DFT results

AlBaFGe (space group P4/nmm), at T = 300 K by r2SCAN meta-GGA -> cubic forces at classical thermal displacements percent of harmonic 21, four phonon percent of heat carrying phonons scattering 8, tunnelling percent of conductivity 2
olivine-type NiO₄P, at T = 600 K by r²SCAN+U -> cubic forces at classical thermal displacements percent of harmonic 21, four phonon percent of heat carrying phonons scattering 10, tunnelling percent of conductivity 14
AlGa₂InO₆ (space group C2/c), at T = 600 K by r2SCAN meta-GGA -> cubic forces at classical thermal displacements percent of harmonic 20, four phonon percent of heat carrying phonons scattering 7, tunnelling percent of conductivity 9
ScGaS3 (space group Pnma), at 300 K by r2SCAN meta-GGA -> cubic forces at classical thermal displacements percent of harmonic 18, four phonon percent of heat carrying phonons scattering 6, tunnelling percent of conductivity 2
NiO₂ (space group P6₃mc), at T = 300 K by r²SCAN+U+rVV10 -> cubic forces at classical thermal displacements percent of harmonic 11, four phonon percent of heat carrying phonons scattering 4, tunnelling percent of conductivity 0.00
AsCaLi (space group Pnma), at T = 600 K by r2SCAN meta-GGA -> cubic forces at classical thermal displacements percent of harmonic 25, four phonon percent of heat carrying phonons scattering 18, tunnelling percent of conductivity 9
AlF₃H₂O₂Pb (space group P1̄), at T = 300 K by r²SCAN+rVV10 -> cubic forces at classical thermal displacements percent of harmonic 17, four phonon percent of heat carrying phonons scattering 8, tunnelling percent of conductivity 11
Au₂BaGeSe₄ (space group I222), at T = 300 K by r²SCAN+rVV10 -> cubic forces at classical thermal displacements percent of harmonic 22, four phonon percent of heat carrying phonons scattering 15, tunnelling percent of conductivity 8
Ba₈Sb₆Sr (space group R3̄), at T = 600 K by r²SCAN+rVV10 -> cubic forces at classical thermal displacements percent of harmonic 28, four phonon percent of heat carrying phonons scattering 21, tunnelling percent of conductivity 32
La₃O₁₆V₄Y (space group C222), at T = 300 K by r2SCAN meta-GGA -> cubic forces at classical thermal displacements percent of harmonic 14, four phonon percent of heat carrying phonons scattering 10, tunnelling percent of conductivity 10
CuMgCoO4 (space group Imma), at 300 K by r²SCAN+U -> cubic forces at classical thermal displacements percent of harmonic 15, four phonon percent of heat carrying phonons scattering 2, tunnelling percent of conductivity 1
NbRhGe (space group F-43m), at 600 K by r2SCAN meta-GGA -> cubic forces at classical thermal displacements percent of harmonic 17, four phonon percent of heat carrying phonons scattering 10, tunnelling percent of conductivity 1